Q: What does HSE06 on r²SCAN geometries give for an In atom (neighbours O at 2.11, 2.12, 2.14, 2.17 and 2.18 Å; nearest metal Zn at 3.02 Å; 3.35 Å from the defect) at interstitial H (charge 0; as H on metal; nearest metals Zn at 1.7 Å, Zn at 2.3 Å, Zn at 2.9 Å, Ga at 3.1 Å and In at 3.4 Å) in low-density non-crystalline InGaZnO4 (mass density 5.24 g/cm³) (remark: a learned potential made the glass; this method's Ga and In couplings were 30 to 70% too small in two measured radicals; the isotropic part lacks core polarization; this form is never the stable one in HSE06)?
A: The A_iso(¹¹⁵In) is -23.7 MHz, the ¹¹⁵In A-tensor principal value (smallest by absolute value) is -23.1 MHz, the ¹¹⁵In hyperfine coupling tensor principal component (intermediate in magnitude) is -23.5 MHz and the largest-magnitude eigenvalue of the In-115 hyperfine matrix is -24.5 MHz.